First-principles data

At the r2SCAN meta-GGA level, Ta8NbV5 (space group Pm) shows a shortest distance from Nb to its first shell of neighbours of 2.726 Å and a longest distance from Nb to its first shell of neighbours of 2.847 Å.
At the r2SCAN meta-GGA level, TiNb2TaC4 (space group P2/m) shows a shortest distance from Nb to its first shell of neighbours of 2.230 Å and a longest distance from Nb to its first shell of neighbours of 2.245 Å.
According to r2SCAN meta-GGA, monoclinic NbMgSr₂O₆ (space group C2/m, monoclinic) has a shortest distance from Nb to its first shell of neighbours of 1.975 Å and a longest distance from Nb to its first shell of neighbours of 1.975 Å.
At the r2SCAN meta-GGA level, NbVMo4 (space group P21/m) shows a shortest distance from Nb to its first shell of neighbours of 2.733 Å and a longest distance from Nb to its first shell of neighbours of 3.186 Å.
At the r2SCAN+D3(BJ) level, monoclinic MoNb₂Te₆ (space group C2/m, monoclinic) shows a shortest distance from Nb to its first shell of neighbours of 2.648 Å and a longest distance from Nb to its first shell of neighbours of 3.233 Å.
According to r2SCAN meta-GGA, cubic ordered Nb₃In₀.₅Ga₀.₅ (space group Pm3̄, cubic) (+2.4% uniaxial strain along [111], other dimensions held) (remark: doubtful: the cells may differ in a second way, such as a distortion that only some of them made, so their differences needn't come from the stated change) has a shortest distance from Nb to its first shell of neighbours of 2.567 Å and a longest distance from Nb to its first shell of neighbours of 3.298 Å.
At the r2SCAN meta-GGA level, ZrW2NbC4 (space group C2/m) shows a shortest distance from Nb to its first shell of neighbours of 2.217 Å and a longest distance from Nb to its first shell of neighbours of 2.298 Å.
At the r2SCAN meta-GGA level, tetragonal NbTl₂O₃F (space group I4mm, tetragonal) (-1.5% uniaxial strain along [100]) (remark: doubtful) shows a shortest distance from Nb to its first shell of neighbours of 1.823 Å.